| Compound | Symmetry | System | experimental value | Functional | Remark | Result |
|---|---|---|---|---|---|---|
| LaRuSiO₅ | P-1, No. 2 | - | - | DFT-r2SCAN | - | largest atomic magnetic moment 1.00 μB; saturation magnetisation μ_0M_s 0.00 T; energy of the lowest non-ferromagnetic order relative to the ferromagnetic state -4 meV per magnetic atom |
| Li₅Fe₄CoAs₅ | P4/n, No. 85 | double counting: fixed, bands: r2scan, kelvin: 600 | - | r2SCAN+DMFT at 600 K with a fixed double counting, paramagnetic | - | DMFT gap in the paramagnetic phase 0.0 eV; largest long-time local moment (z component, paramagnetic DMFT) 0.93 μB; largest equal-time local moment along one axis in DMFT 2.06 μB |
| MgTiO₂ | P6₃/mmc, No. 194 | - | - | DFT-HSE06 | - | Young's modulus calculated with HSE06 409 GPa; HSE06 shear modulus G 173 GPa; bulk modulus (K) 214 GPa |
| Cs₄BiCu₆SbF₂₂ | Pm, No. 6 | - | - | r2SCAN+U | - | ρ_calc 4.85 g/cc; ΔE vs. competing phases 26 meV per atom |
| CoNi | Pmma, No. 51 | - | CoNi (fcc, Fm-3m): shear modulus 69.6 GPa, Young's modulus 183.4 GPa (tensile test) | DFT-r2SCAN | - | shear modulus G 95 GPa; E 250 GPa |
| Ge₂Sb₄Se₃ | R-3m, No. 166 | - | - | r2SCAN+D4 | - | shear modulus G 20 GPa; E 51 GPa |
| TiCu4As2P2 | R-3m | - | - | PET-MAD, harmonic, on a structure that the potential relaxed and DFT didn't | - | lowest Γ-point optical phonon frequency from a machine-learned potential (negative if imaginary) 31 cm⁻¹; ML-potential frequency of the top Gamma-point phonon excluding the LO shift 344 cm⁻¹; lowest cell-doubling zone-boundary phonon frequency (MLIP, imaginary modes shown as negative) 16 cm⁻¹; imaginary soft-mode frequency from an ML potential (most negative value, 0 if none) 0 cm⁻¹; maximum phonon frequency (machine-learning potential) 384 cm⁻¹; average vibrational frequency calculated with a machine-learned force field 180 cm⁻¹ |
| SnPO₃Cl₃ | P-1, No. 2 | - | - | DFT-r2SCAN | - | shear modulus G 5 GPa; E 11 GPa |
| Th₂AsS | R-3m, No. 166 | - | - | DFT-r2SCAN | - | bulk modulus B0 113 GPa |
| NiHfS₃ | C2/m, No. 12 | - | - | r2SCAN+rVV10 | - | largest atomic magnetic moment 1.10 μB; saturation magnetisation μ_0M_s 0.00 T; unsigned degree of spin polarisation at EF 0.00 %; energy of the lowest non-ferromagnetic order relative to the ferromagnetic state -10 meV per magnetic atom |
| NbMoO₂ | Pm, No. 6 | - | - | DFT-r2SCAN | - | ρ_calc 7.19 g/cc; ΔE vs. competing phases 147 meV per atom |
| SnMoN₂ | P-6m2, No. 187 | - | - | r2SCAN+rVV10 | - | heat of formation -0.11 eV per atom |
| Mo₃Mn | P4/nmm, No. 129 | - | - | DFT-r2SCAN | - | mean atomic volume 15.2 Å³ per atom |
| MnCo₂B₂ | Cmmm, No. 65 | - | - | DFT-r2SCAN | the magnetic order is undecided | largest atomic magnetic moment 3.62 μB; saturation magnetisation μ_0M_s 0.00 T; unsigned degree of spin polarisation at EF 0.00 %; energy of the lowest non-ferromagnetic order relative to the ferromagnetic state -2 meV per magnetic atom |
| Rb₂AuSn | I-4c2, No. 120 | - | - | DFT-r2SCAN | - | heat of formation -0.31 eV per atom |
| CrVSiO₅ | C2/c, No. 15 | - | - | DFT-r2SCAN | - | mean atomic volume 11.0 Å³ per atom |
| (C₂H₅ON)(As₄O₆) | P-1, No. 2 | - | - | HSE06+D3 | - | computed direct gap Eg^dir 5.06 eV; ρ_calc 2.98 g/cc; ΔE vs. competing phases 107 meV per atom |
| ZnTa₂N₄ | R-3, No. 148 | - | - | DFT-r2SCAN | - | magnetic moment 0.00 μ_B/atom |
| UNb₃ | P2₁/m, No. 11 | - | - | DFT-r2SCAN | the magnetic order is undecided | largest atomic magnetic moment 0.37 μB; saturation magnetisation μ_0M_s 0.03 T; unsigned degree of spin polarisation at EF 3 %; energy of the lowest non-ferromagnetic order relative to the ferromagnetic state 0.0 meV per magnetic atom |
| Y3MgSn2 | P-4m2 | - | - | DFT-r2SCAN | - | heat of formation -0.67 eV per atom |
| MnNi6Ge | Fm-3m | - | - | DFT-r2SCAN | - | magnetic moment 0.80 μ_B/atom |
| Li₁₃Mn₄(PO₄)₃P₄ | I-42m, No. 121 | - | - | DFT-HSE06 | - | heat of formation -1.90 eV per atom |
| Li₃FeN₂ | Ia-3, No. 206 | - | - | DFT-r2SCAN | - | mean atomic volume 9.0 Å³ per atom |
| WO2 | Pnma | (001) surface | WO2 (P21/c): work function 4.95 eV | DFT-r2SCAN | - | work function φ 6.06 eV |
| Sc₂VFe₃ | P6₃/mmc, No. 194 | (10-10) facet | - | DFT-r2SCAN | - | work function φ 3.44 eV |
| RhOF | Pmn2₁, No. 31 | light: 405, lifetime: 1, gap: HSE06, bands: semilocal | - | HSE06, with r2SCAN's spin-orbit correction | - | computed energy gap of the cell's light-absorbing material 2.07 eV |
| Fe₂WO₆ | R3m, No. 160 | - | - | DFT-r2SCAN | - | energy gain of noncollinear order over the lowest collinear state 12.3 meV per magnetic atom; energy gain of noncollinear order at fixed geometry 22.7 meV per magnetic atom; E(lowest coplanar or collinear) − E(noncoplanar) 0.0 meV per magnetic atom; energy gain ΔE of the lowest spin order identified, collinear or noncollinear, vs. the candidate's own order 12.4 meV per magnetic atom; angle between the nearest non-collinear spins 120 deg; net moment per magnetic atom from an unconstrained noncollinear calculation 0.00 μB |
| BaSrCa₂Si₂ | Pmn2₁, No. 31 | (010) facet | - | DFT-r2SCAN | - | surface energy σ 0.63 J/m2 |
| NiGe(BO₃)₂ | R-3, No. 148 | - | - | r2SCAN+U | - | ρ_calc 4.82 g/cc; ΔE vs. competing phases -12 meV per atom |
| Hf₂Zr₂Mn₃ | P6/mmm, No. 191 | - | - | DFT-r2SCAN | - | bulk modulus B0 93 GPa |
| HfZn5 | F-43m | no spin | - | DFT-r2SCAN | - | ρ_calc 9.05 g/cc; E_coh 2.27 eV per atom; Fermi-level density of states 0.38 per eV per atom |
| Cs₄ON₁₀ | C2, No. 5 | - | - | DFT-HSE06 | - | computed direct gap Eg^dir 2.11 eV; computed energy gap including spin-orbit interaction 2.11 eV |